Simulation summary

crystal & space group & theory & result \\
\hline
Cu3 Se4 V1 & I-42m & GGA-PBEsol & cell volume per atom 20 Å^3/atom \\
Li1 Rh1 Ta1 Tl1 & F-43m & GGA-PBEsol & length of lattice vector a 6.317 Å; density ρ 13.05 g/cc; mean distance to the closest neighbouring atom 2.735 Å \\